DFT results

## MoOBr2 in C2/m, +3.6% biaxial strain in the (100) plane, other dimensions held
PBEsol+DMFT results
maximum long-time d-shell magnetic moment in the paramagnetic phase: 0.329 μ_B
instantaneous d-shell moment (maximum over sites): 1.745 μ_B
mass enhancement m*/m: 1.349

## TiAl3-type TaPd3, -0.5% biaxial strain in the (110) plane
PBEsol+DMFT results
maximum long-time d-shell magnetic moment in the paramagnetic phase: 0.015 μ_B
instantaneous d-shell moment (maximum over sites): 0.772 μ_B
mass enhancement m*/m: 1.014

## Co3Ni in P6_3/mmc, -2.4% uniaxial strain along [1-100]
PBEsol+DMFT results
maximum long-time d-shell magnetic moment in the paramagnetic phase: 0.853 μ_B
instantaneous d-shell moment (maximum over sites): 1.621 μ_B
mass enhancement m*/m: 2.287

## CoNi2Pd in P4/mmm, +2% biaxial strain in the (001) plane, other dimensions held
PBEsol+DMFT results
maximum long-time d-shell magnetic moment in the paramagnetic phase: 1.489 μ_B
instantaneous d-shell moment (maximum over sites): 1.837 μ_B
mass enhancement m*/m: 3.502

## MnNi6Zn in P-6m2, -3.6% uniaxial strain along [1-100]
PBEsol+DMFT results
maximum long-time d-shell magnetic moment in the paramagnetic phase: 3.420 μ_B
instantaneous d-shell moment (maximum over sites): 3.604 μ_B

## Ti2CrPt9 in P4/mmm
PBEsol+DMFT results
maximum long-time d-shell magnetic moment in the paramagnetic phase: 3.855 μ_B
instantaneous d-shell moment (maximum over sites): 4.021 μ_B

## SrNi2Si2 in I4/mmm
PBEsol+DMFT results
maximum long-time d-shell magnetic moment in the paramagnetic phase: 0.057 μ_B
instantaneous d-shell moment (maximum over sites): 0.971 μ_B
mass enhancement m*/m: 1.152

## Fe5Co6Pb in Immm, on the lattice of Fe5Co6Ga
PBEsol+DMFT results
maximum long-time d-shell magnetic moment in the paramagnetic phase: 2.320 μ_B
instantaneous d-shell moment (maximum over sites): 2.600 μ_B